Calculations on YScO3 (P63cm) with r2SCAN yield a compression modulus of 162 GPa.